DFT results

Ti adatom on free-standing monolayer 2H-MoSe2 was studied in hybrid DFT (HSE06) (remark: not checked against measurements), where its binding energy of the free neutral atom to the sheet (positive if bound) equals 2.17 eV. isolated Pt adatom on an unsupported InSe monolayer was studied in rev-vdW-DF2 (remark: not checked against measurements), where its binding energy of the free neutral atom to the sheet (positive if bound) equals 4.28 eV. Sb adatom on free-standing monolayer 2H-MoS2 was studied in r2SCAN+rVV10 (remark: not checked against measurements), where its binding energy of the free neutral atom to the sheet (positive if bound) equals 0.28 eV. freestanding monolayer β-antimonene with one adsorbed Ti atom was studied in rev-vdW-DF2 (remark: not checked against measurements), where its binding energy of the free neutral atom to the sheet (positive if bound) equals 3.84 eV. Within hybrid DFT (HSE06), Si adatom on free-standing monolayer 2H-WSe2 (remark: not checked against measurements) is found to have a binding energy of the free neutral atom to the sheet (positive if bound) of 0.89 eV. Within r2SCAN+rVV10, an adatom of Sb on free-standing monolayer 1T-PtS2 (remark: not checked against measurements) is found to have a binding energy of the free neutral atom to the sheet (positive if bound) of 1.07 eV. interstitial vanadium inside the layer in free-standing monolayer 2H-WS2 was studied in r2SCAN+rVV10 (remark: the same atoms are lower as another defect; not checked against measurements), where its binding energy of the free neutral atom to the sheet (positive if bound) equals 0.38 eV. Cl adatom on free-standing monolayer 2H-MoTe2 was studied in rev-vdW-DF2 (remark: not checked against measurements), where its binding energy of the free neutral atom to the sheet (positive if bound) equals 1.50 eV. an adatom of O on free-standing monolayer 1T-ZrS2 was studied in hybrid DFT (HSE06) (remark: the same atoms are lower as another defect; not checked against measurements), where its binding energy of the free neutral atom to the sheet (positive if bound) equals 3.14 eV. an adatom of O on free-standing monolayer 1T-PtSe2 was studied in r2SCAN+rVV10 (remark: not checked against measurements), where its binding energy of the free neutral atom to the sheet (positive if bound) equals 3.40 eV. Within hybrid DFT (HSE06), the Se adatom defect in free-standing monolayer h-BN (remark: not checked against measurements) is found to have a binding energy of the free neutral atom to the sheet (positive if bound) of 0.22 eV. an adatom of Bi on free-standing monolayer phosphorene was studied in r2SCAN+rVV10 (remark: not checked against measurements), where its binding energy of the free neutral atom to the sheet (positive if bound) equals 0.63 eV.